First-principles data

[vdW-DF3-opt2] Ge2 Se2 Te1 (P4/nmm): V/N = 25.4 Å3/atom
[r2SCAN meta-GGA] Ge1 Ni1 Ta1 (Pnma): V/N = 14.0 Å3/atom
[r2SCAN+U] Mn2 O6 Pt1 (Pbcn): computed E_g (direct) = 0.93 eV
[anisotropic Eliashberg theory in r2SCAN] Cu9 La3 Zn2 (Immm): Tc within anisotropic Migdal-Eliashberg theory at the r2SCAN level = 0.9 K
[Boltzmann equation in r2SCAN+U] NiCr2GeO6 (R3), temperature: 300: mean fractional linewidth ⟨Γ/ω⟩ at T = 300 K from the r2SCAN+U phonon Boltzmann equation = 0.86 %, proportion of κ_lat due to intermode phonon tunnelling at 300 K (Boltzmann transport, r²SCAN+U) = 1.01 %
[DFT-LDA] perovskite-type LaRh3B: ρ_calc = 10.34 g/cm^3, E_hull (compound itself excluded from the hull) = -34 meV per atom, D(E_F) = 0.79 per eV per atom
[r2SCAN meta-GGA] Cu1 In1 P4 (F222): computed energy band gap = 0.56 eV
[r2SCAN+rVV10] In7 S8 Tl1 (R3m): magnetic moment = 0.00 Bohr magnetons per atom
[phonons alone in r2SCAN, at 300 K] Bi1 In1 (P4/nmm): electron mean free path λ at 300 K (r2SCAN) = 8.7 nm
[r2SCAN meta-GGA] Au1 Cu1 Te4 W1 (Ama2): B_0 = 19 GPa
[r2SCAN+rVV10] Bi3 Pb1 (R-3m): degree of current spin polarization (negative when minority-spin dominated) = 0.00 %, root-mean-square band velocity at E_F = 15.04 10⁵ m/s, ω_p,min over all directions = 10.05 eV, ρλ product = 7.5 10⁻¹⁶ Ω m², ρ × λ (best axis) = 7.4 10⁻¹⁶ Ω m², ρλ figure of merit along the least favorable axis = 7.5 10⁻¹⁶ Ω m²
[HSE06 hybrid DFT] Li2 Mg1 Si1 Te4 (I-4): computed energy band gap = 2.57 eV
[r2SCAN, at 300 K with vibrations] Ca3 O12 Sn4 Sr1 (Pm): mean atomic volume at T = 300 K (r²SCAN, lattice vibrations included) = 12.76 Å3/atom
[an index that was given by hand] α-ThSi2-type LaSi2 (I41/amd), gap: HSE06 (remark: with an index that was given by hand): mask's best-focus shift between two pitches = 15.5 nm, layer thickness d (OD = 3, λ = 193 nm) = 51 nm, photomask dense-line image contrast = 92.5 %, film refractive index at 193 nm = 0.80, imaginary part of the film's refractive index at 193 nm = 2.22
[r2SCAN meta-GGA] Ga12 Na4 P10 Zn1 (I-43m): magnetic moment = 0.00 Bohr magnetons per atom
[r2SCAN meta-GGA] Chevrel-phase LaMo6S8: ρ_calc = 5.71 g/cm^3, E_hull (compound itself excluded from the hull) = -62 meV per atom, cohesive energy = 5.21 eV atom⁻¹, D(E_F) = 0.46 per eV per atom
[r2SCAN+rVV10] As2 Cu1 Rb5 (P63/mmc): total (electronic + ionic) dielectric constant = 13.9
[r2SCAN, with independent particles] Mn1 Ru1 Sn1 (Cmcm): imaginary part of the film's refractive index at 193 nm = 2.21, film refractive index at 193 nm = 1.82, layer thickness d (OD = 3, λ = 193 nm) = 48 nm
[r2SCAN meta-GGA] Cd1 Mg1 P4 Zn2 (P21): enthalpy of formation = -0.29 eV atom⁻¹
[r2SCAN+U] Cr2 Ge2 Ni2 O9 (P-3c1): V/N = 9.7 Å3/atom
[r2SCAN+rVV10] Ba6HfTe4S6 (P-3): enthalpy of formation = -1.96 eV atom⁻¹
[Boltzmann equation in PET-MAD, on a structure that the potential relaxed and DFT didn't] Ba2ZnWO6 (Fm-3m), temperature: 300: relative weight of the Wigner coherence term in κ_lat at 300 K (BTE with an ML interatomic potential) = 7.74 %, relative contribution of four-phonon processes to the scattering of heat-carrying modes at 300 K, from the Boltzmann transport equation with a machine-learned potential = 11.3 %, thermal-conductivity-weighted median phonon mean free path at 300 K from the BTE with a machine-learning interatomic potential = 10.7 nm, lattice contribution to the a-axis thermal conductivity at 300 K (MLFF + BTE) = 4.66 W/(m K), MLIP-BTE κ_l ∥ b at 300 K = 4.66 W/(m K), c-axis κ_lat at 300 K from Boltzmann transport with a machine-learned force field = 4.66 W/(m K)
[r2SCAN+rVV10] Ca1 Pb4 Te5 (I4/mmm): ρ_calc = 7.39 g/cm^3, E_hull (compound itself excluded from the hull) = 6 meV per atom, cohesive energy = 3.48 eV atom⁻¹
[HSE06 hybrid DFT] In1 Na1 Sb4 Sn2 (I-4): computed E_g (direct) = 0.33 eV